We ran HSE06 ΔSCF on r²SCAN+rVV10 geometries on a Hf atom (bonded to 4 N, and to O and F of the surface) of intact adsorbed Hf(NMe2)4 on monoclinic HfO₂(001) after fluorination, with 7.6 F atoms/nm² in bridge sites (adsorbed at a surface density of 0.95 × 10¹⁴ per cm²) (remark: not checked against measurements; one of several forms of this termination; the surface is metastable, as it has a lower form; less sure for a transition metal in a compound) and found that its Hf 4f7/2 CLS (reference: Hf bonded to 4 N in gas-phase TDMAHf) is 1.42 eV.